Calculations on Ga3PSb2 [Imm2, #44] (same cell size and shape as In3PSb2) with AM05 yield a calculated band gap of 0.00 eV.

With rev-vdW-DF2, we obtain for 2H-tungsten(IV) sulfide [P6_3/mmc, #194] a frequency of the lowest Γ-point optical mode (negative values denote imaginary frequencies) of 26.63 cm^-1.

Calculations on MgScCu3Ag [R3m] with r2SCAN yield a frequency of the lowest Γ-point optical mode (negative values denote imaginary frequencies) of 81.09 cm^-1.

Calculations on Al4GaN5 [Immm] (-3.6% biaxial strain in the (001) plane) with PET-OMAD-S+D3(BJ) (machine-learned potential) yield a volume per atom of 7.9 Å^3/atom.